## Ga2AlInAs2BiSb in Pm
PBE+D3(BJ) results
remark: doubtful: it includes the strain energy of another functional's geometry
energy of mixing from Ga2AlInAs2Sb2 and Ga2AlInAs2Bi2 in the Pm structure: 4.700 meV/atom